Calculated properties

With ωB97M-V//ωB97X-D3(BJ), we obtain for the gas-phase dissociation MoCl3(PMe3)⁻ → MoCl3⁻ + PMe3 (remark: not checked against measurements) a 0 K dissociation energy of 1.18 eV.

Calculations on the gas-phase dissociation MoH2F4⁺ (rearranged) → MoH2F3⁺ (rearranged) + F with ωB97M-V//ωB97X-D3(BJ) (remark: not checked against measurements) yield a 0 K dissociation energy of 4.17 eV.

Calculations on the gas-phase dissociation WF5(OSiMe3)⁻ → WF5⁻ + OSiMe3 with ωB97M-V//ωB97X-D3(BJ) (remark: not checked against measurements) yield a 0 K dissociation energy of 4.82 eV.

Calculations on Y(SH)2⁻(g) → Y(SH)(g) + SH⁻(g) with ωB97M-V//ωB97X-D3(BJ) (remark: not checked against measurements) yield a 0 K dissociation energy of 2.80 eV.